First-principles data

Task: estimate the HSE06 ΔSCF result for an Al atom (bonded to 3 N at 1.81 to 1.82 Å; 2.4 Å from the defect's centre; 5.7 Å into the Al0.25Ga0.75N from the interface at the metal face (0001) of Al0.25Ga0.75N) at an N vacancy (charge +3; 5.8 Å into the Al0.25Ga0.75N from the interface at the N face (000-1) of Al0.25Ga0.75N) in a stack of Al0.25Ga0.75N/Si3N4 heterostructure formed on the polar surfaces of Al0.25Ga0.75N (remark: atoms' shifts narrowly missed their lab check; one small model of the interface; the frozen core made Al's shifts 12% off in test molecules).
Answer: Al 2p BE shift (reference: mean line position inside defect-free Al0.25Ga0.75N) 1.88 eV

Task: estimate the r²SCAN result for an O atom (bonded to 1 In and 3 Zn; 2.90 Å from the defect) at interstitial H (charge -1; as H on metal; nearest metals Zn at 1.8 Å, In at 2.0 Å, In at 2.1 Å, Zn at 2.9 Å and Zn at 2.9 Å) in amorphous indium-zinc oxide (1:2 In:Zn) (remark: not checked against measurements; a learned potential made the glass; usually not the lowest form at this charge; includes a lasting rearrangement of the glass; without the cell's charged background, about 0.2 eV higher per unit of positive charge; with the core hole its sign may differ).
Answer: O 1s binding energy shift without final-state effects, relative to the O average in the defect-free film -0.04 eV and O 1s BE shift (initial state only, same atom, defective minus pristine) 0.03 eV

Q: What does r2SCAN+rVV10 give for N2O on Si0.5Ge0.5(100)-(2×1):Cl, one Cl on every dimer atom (molecular adsorption, coverage 0.82 nm⁻²) (remark: one random arrangement of the alloy; at best metastable, as a reacted form is lower in r2SCAN+rVV10)?
A: The q_ads (Bader, net) is -0.04 e and the vacuum level shift ΔE_vac due to adsorption is 0.03 eV.

Q: What does HSE06 ΔSCF on r2SCAN+rVV10 geometries give for a C atom (in C5H8O2; bonded to 3 H and C; one of 2 alike) of reacted acetylacetone (enol) (turned into C6H11O2 (with CH3 from the slab, on Si)) on amorphous SiO2 with 2.1 OSiMe3 and 2.1 OH per nm² (coverage 0.69 per nm²) (remark: its lab check passed, but had no case like this; one small patch, and a learned potential made the glass; the surface is metastable, as it has a lower form; other products may be lower)?
A: The BE(C 1s) relative to E_vac of the surface prior to adsorption (single-line experimental calibration) is 289.47 eV.

Q: What does optB88-vdW//rev-vdW-DF2 give for the reaction Ru(cymene)(chd)* + O* → Ru(cymene)* + cyclo[CH(O)CH2CH2CHCHCH]* on Ru(10-15) precovered with 5.9 O per nm² (1.69 nm² cell, chd: 1,3-cyclohexadiene, cymene: p-cymene) (remark: the same calculation in rev-vdW-DF2 missed its lab check on clean surfaces' barriers; the barrier may be far too high, as the path may not begin at the reactant's lowest pose; the layer rearranges into a higher form than its reference, and a lower one may exist; the search may have missed a lower arrangement of the layer; a lower path, on which other bonds change too, may exist; the clean surface was searched harder than the layer; an earlier saddle may be higher; the clean surface's cell may differ in width; the clean surface's value is doubtful)?
A: The ΔETS relative to the clean surface (gas-phase reference for both) is 3.43 eV.

Task: estimate the r2SCAN+rVV10 result for the etch step (*Ge)GeH(OH)2 + HF(g) + H2O(g) → *GeH + GeHF(OH)2(g) + H2O(g) (HF breaking the last Ge-Ge back bond, with H2O as the proton's relay) on slab of Ge(111) whose top-layer atoms are each capped with one H (lateral cell size: 1.25 nm²).
Answer: outward surface dipole change per cell from before to after the step, with any gas-phase product removed 0.03 e Å

Task: estimate the LAK on r2SCAN geometries result for Ge-substituted AlP (F-43m, 3.12% Ge occupancy on the P site, 7.6×10²⁰ cm⁻³) (neutral impurities periodically arranged on sites of -43m symmetry, undoped crystal's r2SCAN cell dimensions, no spin-orbit interaction) (remark: not checked against measurements; another form is close in energy, and other methods may prefer it; its carriers are neither clearly free nor bound; the valence band edge is ill-defined).
Answer: ΔE_VBM (doped − undoped, lowest sublevel, minority spin) -0.216 eV, minority-spin spectral weight of the lowest level of the split valence band edge 54 %, doping-induced valence-band-edge shift ΔEv for the second-lowest split component (minority spin) 0.478 eV and minority-spin spectral weight carried by the second-lowest level arising from the splitting of the valence band maximum (VBM) 45 %

Task: estimate the ωB97X-D3(BJ) result for the transition state of the gas-phase ligand exchange Ti(CH3)Cl3 + Al(C2H5)3 → Ti(C2H5)(CH3)Cl2 + Al(C2H5)2Cl (singlet path, step 1 of 2).
Answer: Al-Cl bond distance (bond that forms during the reaction) 2.52 Å and Mayer bond order (MBO) of the Al–Cl bond created during the reaction 0.30

Task: estimate the r2SCAN+rVV10 result for monoclinic (P21/c) Hf0.5Zr0.5O2 with Al on 6.25% of the cation sites and Ta on 6.25% of the cation sites (clamped to the polar phase's (001) plane at 0% biaxial strain, in its own lowest orientation, one quasi-random Hf14Zr14Al2Ta2O64 cell) (remark: not checked against measurements).
Answer: energy difference from the polar Pca2_1 film, E − E_film(Pca2_1) -23.2 meV per formula unit

Q: What does PBEsol ΔSCF on HSE06 geometries give for an O atom (bonded to 2 Si at 1.59 to 1.66 Å with an angle of 149°; 2.7 Å from the defect's centre; 0.7 Å into the amorphous Si4O5N2 from the interface) at a regular Si-Si bond with added F (charge -1; 1.0 Å into the Si from the interface) in a stack of Si4O5N2-covered Si(001) (remark: atoms' shifts narrowly missed their lab check; one small model of the interface; atoms move off their sites; a bond of the stack has broken)?
A: The change in the same atom's O 1s binding energy on introducing the defect is -0.84 eV, the initial-state part of the defect-induced O 1s BE shift (same atom, with vs. without the defect) is -1.12 eV and the final-state (screening) contribution to the O 1s binding energy shift relative to the same atom in the defect-free structure is 0.28 eV.

Task: estimate the ωB97M-V//r2SCAN+rVV10 with a CCSD(T) cluster correction result for the reaction SiH2Cl2(g) + H* → SiHCl2* + H2(g) (exchange with a surface group; the two bonds swap partners) at a surface Sn atom next to Ge on H-covered Ge(001)-2×1 (2.56 nm² cell) (remark: not checked against measurements).
Answer: binding energy before reaction (negative if bound) -0.33 eV, energy of the separated products relative to the separated reactants -0.43 eV, energy change from separated reactants to products still adsorbed on the surface -0.51 eV and desorption energy E_des (gaseous product) 0.08 eV

Task: estimate the transition-state theory on r2SCAN+rVV10 result for the reaction Si-C + HCl → Si-Cl + H-C of one molecule with one Si-C bond in amorphous SiOCN with 11% H (modelled as Si40O40N18C10H14) (at one 1.98 Å bond picked for a low transition state, with the attacked Si bonded to 3 O and 1 C, and the leaving C to 2 H and 2 Si at angles of 101°, 102° and 140° to the bond) (remark: not checked against measurements; the glass is a bond-switching model; may be several orders of magnitude too high; a higher saddle may lie on the way; no tunnelling or back reaction).
Answer: log10 of the rate constant in s⁻¹ from the pre-reaction complex at 25 °C 2.1

Task: estimate the HSE06 result for F on O's site next to a vacancy of O in hexagonal La2O3 (P-3m1) (charge -1, spin 1, on the O site with 6 La at a mean 2.73 Å and the O site with 4 La at a mean 2.39 Å, about Cs symmetry, nucleus: La with 5 O at 2.31 to 2.84 Å and 1 F at 2.95 Å, 3.81 Å from the atom with the most spin, mean of 2 alike).
Answer: local spin population from Voronoi analysis 0.163 electrons, PAW-sphere s spin population of the atom 0.002 electrons, PAW-sphere p spin population of the atom 0.007 electrons, d-orbital spin population in the atom's PAW sphere 0.059 electrons and atomic f spin population ρf (PAW sphere) 0.009 electrons

Q: What does HSE06 give for a N_O-N_O pair in ZrHfO4 (#7) (polar orthorhombic phase, Hf and Zr in alternate (001) planes, charge +3, spin 1/2, on the O site with 2 Hf and 1 Zr at a mean 2.11 Å and the O site with 2 Hf and 2 Zr at a mean 2.19 Å, about C1 symmetry, nucleus: Hf with 6 O at 1.96 to 2.35 Å and 2 N at 2.21 to 2.70 Å, 2.7 Å from the atom with the most spin) (remark: the isotropic part lacks core polarization)?
A: The ¹⁷⁷Hf Fermi contact hyperfine interaction is 67.3 MHz and the ¹⁷⁷Hf anisotropic hyperfine parameter b (A∥ = a + 2b) is 6.69 MHz.

Task: estimate the HSE06 on r2SCAN geometries result for an O atom (bonded to 1 In, 1 Ga and 2 Zn; 2.51 Å from the defect) at an O vacancy (charge 0; the missing O was bonded to 2 Ga and 2 Zn; nearest metals Ga at 1.5 Å, Ga at 1.6 Å, Zn at 2.5 Å, Zn at 2.8 Å and Zn at 3.3 Å) in amorphous In-Ga-Zn oxide (In:Ga:Zn = 1:1:4) (remark: such values missed their lab check; a learned potential made the glass; includes a lasting rearrangement of the glass; the sign means little, as η is near 1).
Answer: ¹⁷O quadrupole coupling constant (C_Q) 1.95 MHz

Task: estimate the scalar-relativistic r2SCAN result for an isolated Lu⁰–Ta⁰ atom pair (lowest state found, head-on (180° c.m. scattering), c.m. energies) (remark: not checked against measurements).
Answer: apsis of the collision at 300 eV 0.967 Å, apsis of the collision at 1000 eV 0.747 Å and apsis of the collision at 3000 eV 0.571 Å

Task: estimate the PBEsol on HSE06 geometries result for Hf_Al in AlN (charge -1, spin 1, about Cs symmetry, nucleus: Al with 4 N at 1.87 to 1.91 Å, 3.35 Å from the atom with the most spin) (remark: the ground state is unsure; the isotropic part lacks core polarization).
Answer: ²⁷Al Fermi contact coupling A_iso 20.3 MHz and axial part b of the aluminum-27 hyperfine interaction (A∥ = A_iso + 2b) 0.88 MHz

Q: What does r²SCAN give for a Be_Ga-Zn_Ga pair in GaN (spin state with total moment 1 μB for defect charge +1 and 0 μB for defect charge 0) (remark: one charge is never the lowest (negative U))?
A: The mass-weighted displacement ΔQ between charge states +1 and 0 is 1.98 amu^½ Å and the maximum ionic displacement between the +1 and 0 charge states is 0.19 Å.

Task: estimate the r2SCAN+rVV10 result for a Si atom (in a molecule with no bond to the surface; bonded to 3 O and C) of intact adsorbed (3-aminopropyl)triethoxysilane on β-Si3N4(0001) with 6.0 NH2 and 6.0 NH per nm² (coverage 0.67 per nm²).
Answer: min. Si-O bond distance 1.63 Å, largest bond length d(Si–O) 1.64 Å, Si-C bond distance 1.85 Å and height z (z = 0 at the top heavy atom of the adsorbate-free surface) 3.4 Å

Task: estimate the r2SCAN+rVV10 result for the ligand transfer F* + CCl4 → Cl* + CFCl3, which hands Cl to a top Hf atom (originally bonded to 5 F and 1 O) on a-HfO2 surface, F surface density 6.7 nm⁻² (in-plane supercell area: 1.19 nm2) (remark: not checked against measurements; one patch of a glass that a learned potential made; the surface is metastable, as it has a lower form).
Answer: initial-state adsorption energy E_ads (negative values indicate binding) -0.78 eV, ΔE (separated reactants → separated products) -0.02 eV, reaction energy with products still adsorbed, relative to the separated reactants -0.77 eV and desorption energy of the product molecule 0.76 eV

Q: What does PBEsol ΔSCF on HSE06 geometries give for an As atom (bonded to 1 Ga at 2.45 Å, 1 Al at 2.66 Å and 1 In at 2.67 Å; 1.6 Å from the defect's centre; 0.7 Å into the In0.5Ga0.5As from the interface) at an As dangling bond (backed by one Al, one Ga and one In) with added F (charge -1; spin moment 1 μB; 0.3 Å into the In0.5Ga0.5As from the interface) in a stack of Al2O3 on In0.5Ga0.5As(001) with As termination (remark: atoms' shifts narrowly missed their lab check; one small model of the interface; the alloy is an ordered stand-in; the passivant doesn't stay bonded at the defect; the defect has rebonded away from its first site)?
A: The initial-state part of the defect-induced As 3d BE shift (same atom, with vs. without the defect) is -0.97 eV and the final-state (screening) contribution to the As 3d binding energy shift relative to the same atom in the defect-free structure is -0.34 eV.

Q: What does RPBE + harmonic transition-state theory on rescaled rev-vdW-DF2 geometries and vibrations give for inward diffusion of Cl on Si/Ti-terminated TiSi2 (C54) (131) (axes a < b < c, 1.4 Cl atoms/nm², from its most stable site on the surface to that 2.15 to 4.3 Å deep) (remark: not checked against measurements; rough, as the saddle is mainly a motion of other atoms; the saddle leads to a state with a displaced host atom)?
A: The rate constant at 200 °C expressed as log₁₀(k/s⁻¹) is -59.8, the rate constant at 300 °C expressed as log₁₀(k/s⁻¹) is -47.3 and the rate constant at 400 °C expressed as log₁₀(k/s⁻¹) is -38.6.

Task: estimate the RPBE result for cubic HfC (#225) (under [110] uniaxial tensile stress) (remark: not checked against measurements; in r2SCAN an instability sets in before the peak).
Answer: engineering tensile strain at peak stress 27.5 %

Task: estimate the HSE06+D3(BJ) result for an O-vacancy–2F complex near the interface of an amorphous SiO2 overlayer on monolayer MoS2 (distance from interface 1 into the amorphous SiO2: 1.8 Å) (remark: one site in one model; shallow levels aren't counted).
Answer: stable charge state across the band gap of monolayer MoS2 0.00 e